First-principles data

Calculations on the reaction O-H* + RuCp2 → O-Ru(C5H5)* + CpH (RuCp2 = bis(cyclopentadienyl)ruthenium) on amorphous HfO2 film surface with an areal OH density of 6.7/nm² (supercell area 1.19 nm², p_gas = 10 Pa) with transition-state theory on HSE06-D3(BJ)//r2SCAN+rVV10 (remark: r2SCAN+rVV10 missed its lab check on sticking probabilities; one patch of a glass that a learned potential made) yield an Arrhenius activation energy of the reaction from the adsorbed state at 250 °C of 2.37 eV, a log10[k(250 °C)/s⁻¹] for the adsorbed precursor state reacting of -11.1, a log10(k_rev/s⁻¹) at 250 °C of 6.9 and a log10 of the reaction probability at 250 °C of -16.5.
With transition-state theory on r2SCAN+rVV10, we obtain for the reaction Hf(NMe2)4 → C8H23HfN4* + H* (by C-H scission; Hf(NMe2)4 = tetrakis(dimethylamido)hafnium) at a full inhibitor layer of hexanethiol (bound by HexSH → C6H13S* + ½ H2; 5.7 per nm²), less one molecule per cell, on clean ruthenium (0001) surface (supercell area 1.57 nm², p_gas = 10 Pa) (remark: not checked against measurements; from a constrained structure, not a true saddle; with estimated vibrations) an Arrhenius activation energy of the reaction from the adsorbed state at 250 °C of 3.56 eV, a log10 of the first-order pre-exponential factor for reaction of the adsorbed species in s⁻¹ at 250 °C of 8.6, a log10[k(250 °C)/s⁻¹] for the adsorbed precursor state reacting of -25.7 and a log10 of the reaction probability at 250 °C of -39.0.
Calculations on the reaction O-H* + Hf(MeCp)2Me2 → O-Hf(MeCp)2Me* + CH4 (Hf(MeCp)2Me2 = dimethylbis(methylcyclopentadienyl)hafnium) at a full inhibitor layer of acetic acid (bound by AcOH + OH* → C2H3O2* + H2O; 3.4 per nm²), less one molecule per cell, on amorphous SiO2 film surface with an areal OH density of 4.1/nm² (supercell area 1.45 nm², p_gas = 10 Pa) with transition-state theory on HSE06-D3(BJ)//r2SCAN+rVV10 (remark: not checked against measurements; an unconfirmed saddle; one patch of a glass that a learned potential made; the slab has a lower form; with estimated vibrations) yield an Arrhenius activation energy of the reaction from the adsorbed state at 250 °C of 0.70 eV, a log10[k(250 °C)/s⁻¹] for the adsorbed precursor state reacting of 4.5, a log10(k_rev/s⁻¹) at 250 °C of -12.3 and a log10 of the reaction probability at 250 °C of -6.7.
With transition-state theory on r2SCAN+rVV10, we obtain for the reaction MoCp2H2 → MoH(C5H5)2* + H* (MoCp2H2 = bis(cyclopentadienyl)dihydridomolybdenum) at a full inhibitor layer of acetic acid (bound by AcOH → C2H3O2* + ½ H2; 7.4 per nm²) on clean tungsten (110) surface (supercell area 1.48 nm², p_gas = 10 Pa) (remark: not checked against measurements; from a constrained structure, not a true saddle; the inhibitors move aside, over an unknown barrier; with estimated vibrations) an Arrhenius activation energy of the reaction from the adsorbed state at 250 °C of 5.25 eV, a log10 of the first-order pre-exponential factor for reaction of the adsorbed species in s⁻¹ at 250 °C of 12.2, a log10[k(250 °C)/s⁻¹] for the adsorbed precursor state reacting of -38.3 and a log10 of the reaction probability at 250 °C of -51.5.
With transition-state theory on ωB97M-V//r2SCAN+rVV10, we obtain for the reaction [C4H7O2]* + Mo(CO)6 → [C4H7O2]Mo(CO)5* + CO at a full inhibitor layer of butanoic acid (bound by nPrCOOH + OH* → C4H7O2* + H2O; 4.5 per nm²), less one molecule per cell, on amorphous Al2O3 film surface with an areal OH density of 7.2/nm² (supercell area 1.11 nm², p_gas = 10 Pa) (remark: not checked against measurements; an unconfirmed saddle; one patch of a glass that a learned potential made; the reference layer relaxed to a lower form; the slab has a lower form; with estimated vibrations) an Arrhenius activation energy of the reaction from the adsorbed state at 250 °C of 1.58 eV, a log10[k(250 °C)/s⁻¹] for the adsorbed precursor state reacting of -3.7, a log10(k_rev/s⁻¹) at 250 °C of 8.4 and a log10 of the reaction probability at 250 °C of -11.9.
Calculations on the reaction Hf(NEtMe)4 → C12H31HfN4* + H* (by C-H scission; Hf(NEtMe)4 = tetrakis(ethylmethylamido)hafnium) on clean copper (100) surface (supercell area 1.01 nm², p_gas = 10 Pa) with transition-state theory on r2SCAN+rVV10 (remark: this method missed its lab check on sticking probabilities; crowded by its periodic images; with estimated vibrations) yield an Arrhenius activation energy of the reaction from the adsorbed state at 250 °C of 0.93 eV, a log10 of the first-order pre-exponential factor for reaction of the adsorbed species in s⁻¹ at 250 °C of 12.4, a log10[k(250 °C)/s⁻¹] for the adsorbed precursor state reacting of 3.5, a log10(k_rev/s⁻¹) at 250 °C of 4.1 and a log10 of the reaction probability at 250 °C of 0.0.
Calculations on the reaction GeCl4 → GeCl3* + Cl* on Ge(100)-2×1:H, with a single H on every dimer atom (supercell area 1.28 nm², p_gas = 10 Pa) with transition-state theory on rev-vdW-DF2//r2SCAN+rVV10 (remark: this method missed its lab check on sticking probabilities; from a constrained structure, not a true saddle; with estimated vibrations) yield an Arrhenius activation energy of the reaction from the adsorbed state at 250 °C of 0.79 eV, a log10[k(250 °C)/s⁻¹] for the adsorbed precursor state reacting of 4.8, a log10(k_rev/s⁻¹) at 250 °C of 0.8 and a log10 of the forward rate per site in s⁻¹ at 250 °C, ignoring the reverse reaction of -4.8.
Calculations on the reaction O-H* + Ru(tmm)(CO)3 → O-Ru(CO)3(tmm·H)* (Ru(tmm)(CO)3 = tricarbonyl(trimethylenemethane)ruthenium) at a full inhibitor layer of butylphosphonic acid (bound by BuPO3H2 + OH* → PC4H10O3* + H2O; 1.4 per nm²) on amorphous WO3 with an OH density of 4.1 nm⁻², as a model of native W oxide (supercell area 1.46 nm², p_gas = 10 Pa) with transition-state theory on r2SCAN+rVV10 (remark: not checked against measurements; one patch of a glass that a learned potential made; with estimated vibrations) yield an Arrhenius activation energy of the reaction from the adsorbed state at 250 °C of 0.66 eV, a log10 of the first-order pre-exponential factor for reaction of the adsorbed species in s⁻¹ at 250 °C of 12.6, a log10[k(250 °C)/s⁻¹] for the adsorbed precursor state reacting of 6.2, a log10(k_rev/s⁻¹) at 250 °C of 4.3 and a log10 of the forward rate per site in s⁻¹ at 250 °C, ignoring the reverse reaction of -1.1.
Calculations on the reaction O-H* + HfCl4 → O-HfCl3* + HCl at a full inhibitor layer of trimethoxy(propyl)silane (bound by Si(nPr)(OMe)3 + H* → SiC5H13O2* + CH4O; 1.8 per nm²), less one molecule per cell, on TiN(111) with θ(O) = 1 at the next N sites and θ(H) = 1/3 on top of the O (supercell area 1.62 nm², p_gas = 10 Pa) with transition-state theory on rev-vdW-DF2//r2SCAN+rVV10 (remark: not checked against measurements; with estimated vibrations) yield an Arrhenius activation energy of the reaction from the adsorbed state at 250 °C of 0.61 eV, a log10[k(250 °C)/s⁻¹] for the adsorbed precursor state reacting of 7.2, a log10(k_rev/s⁻¹) at 250 °C of 3.4, a k_B T² d ln k_des/dT for the gaseous product at 250 °C of 0.24 eV, a log10[k_des(product) (s⁻¹)] at 250 °C of 12.0 and a log10 of the reaction probability at 250 °C of 0.0.
With transition-state theory on HSE06-D3(BJ)//r2SCAN+rVV10, we obtain for the reaction tBuCOOH → O2CtBu* + H* (by O-H scission, opening one of the surface's Si-N bonds; tBuCOOH = pivalic acid) on amorphous Si3N4, surface groups: 4.3 NH2/nm² + 4.3 NH/nm² (supercell area 1.16 nm², p_gas = 10 Pa) (remark: r2SCAN+rVV10 missed its lab check on sticking probabilities; its edge-sharing tetrahedra may be unusually reactive; one patch of a glass that a learned potential made; the slab has a lower form) an Arrhenius activation energy of the reaction from the adsorbed state at 250 °C of 0.51 eV, a log10[k(250 °C)/s⁻¹] for the adsorbed precursor state reacting of 7.4, a log10(k_rev/s⁻¹) at 250 °C of 5.4 and a log10 of the forward rate per site in s⁻¹ at 250 °C, ignoring the reverse reaction of 3.7.
Calculations on the reaction Mo(CO)6 → Mo(CO)5* + CO on fully H-covered 4H-SiC(0001) with one adatom on each top Si site (supercell area 0.98 nm², p_gas = 10 Pa) with transition-state theory on HSE06-D3(BJ)//r2SCAN+rVV10 (remark: r2SCAN+rVV10 missed its lab check on sticking probabilities; on the hexagonally stacked one of this polytype's two terraces; the saddle may be that of another motion) yield an Arrhenius activation energy of the reaction from the adsorbed state at 250 °C of 1.46 eV, a log10[k(250 °C)/s⁻¹] for the adsorbed precursor state reacting of -0.2, a log10(k_rev/s⁻¹) at 250 °C of 5.9 and a log10 of the reaction probability at 250 °C of -13.5.
With transition-state theory on rev-vdW-DF2//r2SCAN+rVV10, we obtain for the reaction Mo(CO)6 → Mo(CO)5* + CO* at a full inhibitor layer of CF3COOH (bound by CF3COOH → C2OF3* + O* + ½ H2; 3.9 per nm²) on clean molybdenum (110) surface (supercell area 1.54 nm², p_gas = 10 Pa) (remark: not checked against measurements; from a constrained structure, not a true saddle; with estimated vibrations) an Arrhenius activation energy of the reaction from the adsorbed state at 250 °C of 1.22 eV, a log10[k(250 °C)/s⁻¹] for the adsorbed precursor state reacting of -2.8, a log10(k_rev/s⁻¹) at 250 °C of 5.4 and a log10 of the forward rate per site in s⁻¹ at 250 °C, ignoring the reverse reaction of -11.6.